| formula | symmetry | theory | ΔH_f [eV/atom] |
|---|---|---|---|
| Tl2CuGaS3 | Cm | HSE06+D3 | -0.42 |
| ThNiAl | P-62m | r²SCAN | -0.60 |